Simulation summary

Compound, Case, Theory, Remark, "Highest harmonic wavenumber of the defect's atoms, with the host held [cm-1]", Bader charge of that F [e]
F interstitial in low-density amorphous InGaZnO4 (5.24 g/cm³), "charge -1, as a fluoride ion, with F bonded to Zn at 2.00 Å, Zn at 2.03 Å", r²SCAN, a learned potential made the glass, 343, -0.78